Simulation summary

Q: What does HSE06 give for a (001) slab of Sr2NbN3 (C2/c) (12.5 Å slab)?
A: The mean distance to the nearest neighbour is 2.116 Å, the distance between the film's outermost nuclei is 11.26 Å and the shortest distance between two atoms is 1.840 Å.

Q: What does r²SCAN give for the (110) surface of HgTl (Pm-3m) (13.3 Å film)?
A: The mean distance to the nearest neighbour is 3.257 Å, the distance between the film's outermost nuclei is 10.78 Å and the shortest distance between two atoms is 3.205 Å.

Task: estimate the r²SCAN result for a (001) slab of coldwellite (Pd3Ag2S) (7.2 Å slab).
Answer: mean distance to the nearest neighbour 2.441 Å, distance between the film's outermost nuclei 5.919 Å and shortest distance between two atoms 2.254 Å

Q: What does HSE06 give for the (11-20) surface of FrPbCO3F (P-6m2) (10.8 Å film)?
A: The mean distance to the nearest neighbour is 1.874 Å, the distance between the film's outermost nuclei is 10.63 Å and the shortest distance between two atoms is 1.249 Å.

Q: What does r²SCAN give for TiFeH (Pmma)?
A: The mean distance to the nearest neighbour is 1.865 Å and the mean distance from Ti to its 4 nearest neighbours is 2.127 Å.

Task: estimate the r²SCAN result for the (010) surface of SnSi6C (Cm) (5.5 Å film).
Answer: mean distance to the nearest neighbour 2.144 Å, distance between the film's outermost nuclei 4.946 Å and shortest distance between two atoms 1.797 Å

Task: estimate the HSE06 result for the (001) surface of ZnSb2 (P43212) (10.5 Å film).
Answer: mean distance to the nearest neighbour 2.639 Å, distance between the film's outermost nuclei 8.933 Å and shortest distance between two atoms 2.623 Å

Task: estimate the r²SCAN result for a (001) slab of Pt2Pd8Sn (C2/m) (17.8 Å slab).
Answer: mean distance to the nearest neighbour 2.725 Å, distance between the film's outermost nuclei 17.16 Å and shortest distance between two atoms 2.648 Å

Q: What does r²SCAN give for the (100) surface of Ta3W2Mo3 (Immm) (6.4 Å film) (remark: doubtful: the cells may differ in a second way, such as a distortion that only some of them made, so their differences needn't come from the stated change)?
A: The mean distance to the nearest neighbour is 2.547 Å, the distance between the film's outermost nuclei is 4.688 Å and the shortest distance between two atoms is 2.456 Å.

Task: estimate the r²SCAN result for the (11-20) surface of BaRhTeO6 (P312) (5.2 Å film).
Answer: mean distance to the nearest neighbour 1.933 Å, distance between the film's outermost nuclei 5.018 Å and shortest distance between two atoms 1.809 Å

Task: estimate the HSE06 result for a (11-20) slab of scandium(III) telluride (R-3) (10.6 Å slab).
Answer: mean distance to the nearest neighbour 2.831 Å, distance between the film's outermost nuclei 10.20 Å and shortest distance between two atoms 2.739 Å

Task: estimate the HSE06 result for the (010) surface of Rb2CaZn2S4 (C2/m) (7.9 Å film).
Answer: mean distance to the nearest neighbour 2.522 Å, distance between the film's outermost nuclei 6.322 Å and shortest distance between two atoms 2.150 Å

Q: What does r²SCAN give for a (100) slab of Pd6SnTe2 (I4mm) (4.0 Å slab)?
A: The mean distance to the nearest neighbour is 2.629 Å, the distance between the film's outermost nuclei is 3.170 Å and the shortest distance between two atoms is 2.592 Å.

Q: What does PBEsol give for a (110) film of Mg4AgIn5 (~9 Å thick, outermost In replaced by Sn)?
A: The mean distance to the nearest neighbour is 3.032 Å and the height between the outermost atoms is 6.960 Å.

Q: What does HSE06 give for a (110) slab of RbKCdO2 (I4mm) (5.6 Å slab)?
A: The mean distance to the nearest neighbour is 2.268 Å, the distance between the film's outermost nuclei is 3.075 Å and the shortest distance between two atoms is 1.974 Å.

Q: What does r²SCAN give for a (001) slab of HfFeGe (P4/nmm) (12.4 Å slab)?
A: The mean distance to the nearest neighbour is 2.500 Å, the distance between the film's outermost nuclei is 9.575 Å and the shortest distance between two atoms is 2.430 Å.

Q: What does r²SCAN give for a (100) slab of TiIrAl2 (I-4m2) (11.7 Å slab)?
A: The mean distance to the nearest neighbour is 2.618 Å, the distance between the film's outermost nuclei is 9.953 Å and the shortest distance between two atoms is 2.550 Å.

Task: estimate the r²SCAN result for the (100) surface of Ti4Co (I4/m) (7.0 Å film).
Answer: mean distance to the nearest neighbour 2.481 Å, distance between the film's outermost nuclei 6.145 Å and shortest distance between two atoms 2.401 Å

Task: estimate the r²SCAN result for the (100) surface of Cr3Rh4 (I4/mmm) (3.9 Å film).
Answer: mean distance to the nearest neighbour 2.307 Å, distance between the film's outermost nuclei 2.567 Å and shortest distance between two atoms 1.763 Å

Q: What does r²SCAN give for a (0001) slab of La2Pd6Al (R-3m) (5.8 Å slab)?
A: The mean distance to the nearest neighbour is 2.581 Å, the distance between the film's outermost nuclei is 3.473 Å and the shortest distance between two atoms is 2.460 Å.

Q: What does r²SCAN give for a (101) slab of Hf4FeSi (P4/mcc) (6.1 Å slab)?
A: The mean distance to the nearest neighbour is 2.577 Å, the distance between the film's outermost nuclei is 4.700 Å and the shortest distance between two atoms is 2.486 Å.

Q: What does PBEsol give for a (010) slab of YAsS (Pnma) (5.7 Å slab)?
A: The mean distance to the nearest neighbour is 2.628 Å, the distance between the film's outermost nuclei is 3.811 Å and the shortest distance between two atoms is 2.569 Å.

Q: What does HSE06 give for a (11-20) slab of ordered Rb0.5Na0.5HgBr3 (R-3) (10.7 Å slab)?
A: The mean distance to the nearest neighbour is 2.703 Å, the distance between the film's outermost nuclei is 10.50 Å and the shortest distance between two atoms is 2.488 Å.

Task: estimate the HSE06 result for the (001) surface of CdSe (P42/mnm) (10.8 Å film).
Answer: mean distance to the nearest neighbour 2.590 Å, distance between the film's outermost nuclei 9.053 Å and shortest distance between two atoms 2.556 Å